DFT results

Within rVV10, W3ReTe8 (space group P-6m2) (at 1.5 GPa) (remark: doubtful) is found to have a density of electronic states g(E) within roughly 0.4 eV on either side of the Fermi level of 0.285 states/eV per atom.

Within vdW-DF-C09, D022 TaAl3 (space group I4/mmm) (uniaxial strain ∥ [001]: +2%, transverse dimensions constant) is found to have a lowest ω_opt(Γ) (< 0 if imaginary) of 149.0 cm^-1.